LAK on r²SCAN geometries gives an O atom (bonded to 2 Ga and 1 Zn; 2.73 Å from the defect) at interstitial H (charge -1; as H on metal; nearest metals Ga at 1.5 Å, Ga at 2.5 Å, Ga at 2.6 Å, Zn at 3.2 Å and Ga at 3.4 Å) in amorphous InGaZnO4 with a low mass density of 5.53 g cm⁻³ (remark: such values missed their lab check; a learned potential made the glass; usually not the lowest form at this charge; includes a lasting rearrangement of the glass) a ¹⁷O NMR quadrupolar coupling parameter C_Q of 4.86 MHz. HSE06 on r²SCAN geometries gives an O atom (bonded to 3 In and 1 Zn at 1.97 to 2.48 Å) in amorphous In-Ga-Zn oxide (In:Ga:Zn = 2:1:1) (defect-free, quenched sample 4) (remark: such values missed their lab check; a learned potential made the glass) a ¹⁷O NMR quadrupolar coupling parameter C_Q of -2.80 MHz. HSE06 on r²SCAN geometries predicts that an O atom (bonded to 3 In and 1 Ga; 2.71 Å from the defect) at an O vacancy holding one H (charge -1; as H on metal; the missing O was bonded to 3 In; nearest metals In at 1.7 Å, In at 1.9 Å, In at 2.4 Å, Ga at 3.4 Å and In at 3.4 Å) in amorphous In-Ga oxide (In:Ga = 1:1) (remark: such values missed their lab check; a learned potential made the glass; metals trap two of the electrons, and in HSE06 such forms are almost never as stable as charge +1) has a ¹⁷O NMR quadrupolar coupling parameter C_Q of -2.54 MHz. r2SCAN gives an O atom (bonded to 3 In and 1 Zn; 3.45 Å from the defect) at an O vacancy (charge 0; the missing O was bonded to 4 In; nearest metals In at 1.7 Å, In at 2.3 Å, In at 2.6 Å, In at 2.7 Å and Ga at 3.4 Å) in amorphous oxide with a metal composition of In:Ga:Zn = 10:1:1 (remark: such values missed their lab check; a learned potential made the glass; it may ionize in a larger cell) a ¹⁷O NMR quadrupolar coupling parameter C_Q of 3.77 MHz and an electric-field-gradient (EFG) asymmetry η of 0.55. HSE06 on r²SCAN geometries predicts that an O atom (bonded to 3 In and 1 Ga; 3.85 Å from the defect) at an O vacancy holding two H (charge +2; as one H on metal and a hydroxyl; the missing O was bonded to 4 In; nearest metals In at 2.1 Å, In at 2.2 Å, In at 2.3 Å, In at 2.6 Å and In at 3.6 Å) in amorphous oxide of In and Ga in the atomic ratio 2:1 (remark: such values missed their lab check; a learned potential made the glass) has a ¹⁷O NMR quadrupolar coupling parameter C_Q of -1.98 MHz. r2SCAN predicts that an O atom (neighbours Ga at 1.86 Å (which has 4 O), In at 2.07 Å (5 O), In at 2.08 Å (5 O); 3.33 Å from the defect) at an O vacancy holding one H (charge +1; as H on metal; the missing O was bonded to 3 In and 1 Ga; nearest metals In at 2.1 Å, In at 2.4 Å, In at 2.5 Å, Ga at 3.2 Å and Ga at 3.4 Å) in amorphous oxide of In and Ga in the atomic ratio 3:1 (remark: such values missed their lab check; a learned potential made the glass; includes a lasting rearrangement of the glass) has a ¹⁷O NMR quadrupolar coupling parameter C_Q of 3.70 MHz and an electric-field-gradient (EFG) asymmetry η of 0.53. r2SCAN gives an O atom (bonded to 3 In and 1 Zn; 3.48 Å from the defect) at interstitial H (charge +1; as a hydroxyl; nearest metals Zn at 2.5 Å, In at 2.7 Å, Ga at 2.8 Å, Ga at 3.0 Å and In at 3.1 Å) in amorphous oxide with a metal composition of In:Ga:Zn = 3:1:2 (remark: such values missed their lab check; a learned potential made the glass; the structure isn't a minimum in HSE06) a ¹⁷O NMR quadrupolar coupling parameter C_Q of 1.52 MHz and an electric-field-gradient (EFG) asymmetry η of 0.59. HSE06 on r²SCAN geometries gives an O atom (bonded to 3 Ga; 3.08 Å from the defect) at an O vacancy holding one H (charge +1; as H on metal; the missing O was bonded to 3 Ga; nearest metals Ga at 1.7 Å, Ga at 2.5 Å, Ga at 2.6 Å, Ga at 3.6 Å and Ga at 3.6 Å) in am-Ga2O3 (remark: such values missed their lab check; a learned potential made the glass; includes a lasting rearrangement of the glass) a ¹⁷O NMR quadrupolar coupling parameter C_Q of 3.57 MHz. r2SCAN gives an O atom (bonded to 2 Ga and 1 Zn; to 1 In, 2 Ga and 1 Zn without the defect; 2.34 Å from the defect) at an O vacancy (charge 0; the missing O was bonded to 2 In and 2 Ga; nearest metals In at 2.1 Å, In at 2.1 Å, Ga at 2.1 Å, Ga at 2.4 Å and In at 3.5 Å) in amorphous In-Ga-Zn oxide (In:Ga:Zn = 3:2:1) (remark: such values missed their lab check; a learned potential made the glass) a ¹⁷O NMR quadrupolar coupling parameter C_Q of 3.81 MHz and an electric-field-gradient (EFG) asymmetry η of 0.39. HSE06 on r²SCAN geometries gives an O atom (bonded to 1 In and 3 Zn; to 3 Zn without the defect; 3.99 Å from the defect) at an O vacancy (charge +2; the missing O was bonded to 1 In, 1 Ga and 2 Zn; nearest metals Ga at 2.0 Å, Zn at 2.1 Å, Zn at 2.6 Å, In at 2.7 Å and Zn at 3.2 Å) in amorphous In-Ga-Zn oxide (In:Ga:Zn = 1:1:4) (remark: such values missed their lab check; a learned potential made the glass; includes a lasting rearrangement of the glass; the sign means little, as η is near 1) a ¹⁷O NMR quadrupolar coupling parameter C_Q of 2.09 MHz. HSE06 on r²SCAN geometries gives an O atom (bonded to 1 In, 1 Ga and 2 Zn; 2.60 Å from the defect) at an O vacancy holding two H (charge +2; as one H on metal and a hydroxyl; the missing O was bonded to 2 In and 2 Zn; nearest metals In at 2.0 Å, Zn at 2.2 Å, In at 2.4 Å, Zn at 2.7 Å and Zn at 3.1 Å) in amorphous In-Ga-Zn oxide (In:Ga:Zn = 3:1:1) (remark: such values missed their lab check; a learned potential made the glass) a ¹⁷O NMR quadrupolar coupling parameter C_Q of 2.83 MHz. HSE06 on r²SCAN geometries predicts that an O atom (bonded to 4 In; 2.78 Å from the defect) at interstitial H (charge +1; as a hydroxyl; nearest metals In at 2.5 Å, In at 2.6 Å, In at 2.7 Å, In at 2.7 Å and In at 2.7 Å) in am-In2O3 (remark: such values missed their lab check; a learned potential made the glass) has a ¹⁷O NMR quadrupolar coupling parameter C_Q of -2.82 MHz. LAK on r²SCAN geometries predicts that an O atom (bonded to 2 In, 1 Ga and 1 Zn; 3.52 Å from the defect) at an O vacancy holding one H (charge -1; as H on metal; the missing O was bonded to 2 In and 2 Zn; nearest metals Zn at 1.6 Å, In at 1.9 Å, Zn at 2.3 Å, In at 2.8 Å and Zn at 3.5 Å) in amorphous oxide with a metal composition of In:Ga:Zn = 1:1:2 (remark: such values missed their lab check; a learned potential made the glass; metals trap two of the electrons, and in HSE06 such forms are almost never as stable as charge +1) has a ¹⁷O NMR quadrupolar coupling parameter C_Q of 2.02 MHz. r2SCAN predicts that an O atom (bonded to 4 In; 3.93 Å from the defect) at interstitial H (charge -1; as H on metal; nearest metals In at 1.9 Å, In at 2.1 Å, In at 2.9 Å, In at 3.0 Å and Zn at 3.4 Å) in amorphous oxide with a metal composition of In:Ga:Zn = 4:1:1 (remark: such values missed their lab check; a learned potential made the glass; usually not the lowest form at this charge) has a ¹⁷O NMR quadrupolar coupling parameter C_Q of -2.74 MHz and an electric-field-gradient (EFG) asymmetry η of 0.17. LAK on r²SCAN geometries gives an O atom (bonded to 2 In and 1 Ga; 3.84 Å from the defect) at interstitial H (charge -1; as a hydroxyl; nearest metals Ga at 2.7 Å, Zn at 2.7 Å, In at 2.9 Å, In at 2.9 Å and In at 3.1 Å) in amorphous oxide with a metal composition of In:Ga:Zn = 2:2:1 (remark: such values missed their lab check; a learned potential made the glass; metals trap two of the electrons, and in HSE06 such forms are almost never as stable as charge +1) a ¹⁷O NMR quadrupolar coupling parameter C_Q of 4.69 MHz. r2SCAN gives an O atom (bonded to 4 Zn; 3.33 Å from the defect) at interstitial H (charge +1; as a hydroxyl; nearest metals Zn at 2.4 Å, Zn at 2.5 Å, Zn at 2.5 Å, Zn at 2.6 Å and Ga at 2.8 Å) in amorphous oxide with a metal composition of In:Ga:Zn = 1:3:6 (remark: such values missed their lab check; a learned potential made the glass) a ¹⁷O NMR quadrupolar coupling parameter C_Q of 1.75 MHz and an electric-field-gradient (EFG) asymmetry η of 0.47.